Simulation summary

formula  space group  functional  remark  K_0 [GPa]
Zr4Ti4CdAg3  I4mm  SevenNet-l3i5 (machine-learned potential)  -  104
KIrO2  P-3m1  HSE  -  126
V5Au7  C2/m  PET-OMat-S (machine-learned potential)  -  137
Cs4IrS4  C2/m  GGA-PBEsol  not the ground state  17
Ti3WAlCo  Amm2  EAM (force field)  -  126
ZnAl2GeO6  P-3m1  rev-vdW-DF2  -  85
Lu2Mn2O3Se2  I4/mmm  PET-OMat-S (machine-learned potential)  not the ground state  83
YNi2O6  P-31m  PET-OMat-S (machine-learned potential)  -  152